## rhombohedral Pd4Sb3Te5 (space group R3)
r2SCAN+rVV10 results
net magnetic moment: 0.00 μB per atom